compound & symmetry & system & functional & remark & result & measured \\
\hline
ordered Ca0.5Sr0.5TiO3 & Pmm2, no. 25 & - & MACE-MPA-0 (machine-learned potential) & - & volume 12.2 Å³ per atom & - \\
MgZnSe2 & R-3m & - & DFT (PBE) & doubtful & mean electronic relative permittivity 9.111; long-wavelength refractive index (mean over directions) 3.018 & - \\
Bi2NiRu & P-3m1, no. 164 & - & DFT (PBE) & - & volume 20.6 Å³ per atom & - \\
ordered NaGeCl1.5Br1.5 & P-4m2, no. 115 & - & DFT (PBEsol) & - & volume 29.1 Å³ per atom & - \\
SnO2 & P6222 & at 6 GPa & HSEsol & - & calculated band gap 3.37 eV & SnO2 (rutile, P42/mnm) at ambient pressure: band gap 3.6 eV (direct, low temperature) \\
Au2Sr & P6/mmm, no. 191 & - & DFT (PBE) & - & formation energy -0.74 eV per atom & - \\
Nb2Ta2HfN5 & I4mm, no. 107 & biaxial ε∥ = +0.8%, (001) plane & DFT (PBEsol) & - & mean in-plane stress, positive in tension 6.229 GPa & - \\
As2Pd & I4/mmm, no. 139 & - & vdW-DF-C09 & - & density of states within about 0.2 eV of the Fermi level 0.434 states/eV per atom; mean Fermi velocity 7.631 10⁵ m/s & - \\